{"formula": "TbOsO4", "sg": "P2_1/c", "xc": "r2SCAN", "largest altermagnetic splitting [eV]": 0.17, "mean altermagnetic splitting [eV]": 0.032, "lead of the best altermagnetic order over the best other [meV per magnetic atom]": -1.7}
{"formula": "Cu2CrO5", "sg": "I4_1/a", "xc": "r²SCAN+U", "largest altermagnetic splitting [eV]": 0.50, "mean altermagnetic splitting [eV]": 0.087, "lead of the best altermagnetic order over the best other [meV per magnetic atom]": 1.0}
{"formula": "FeInO3", "sg": "R32", "xc": "r2SCAN", "largest altermagnetic splitting [eV]": 0.33, "mean altermagnetic splitting [eV]": 0.062, "lead of the best altermagnetic order over the best other [meV per magnetic atom]": 1.1}
{"formula": "α-MnO2", "xc": "r²SCAN+U", "largest altermagnetic splitting [eV]": 0.30, "mean altermagnetic splitting [eV]": 0.056, "lead of the best altermagnetic order over the best other [meV per magnetic atom]": 8.9}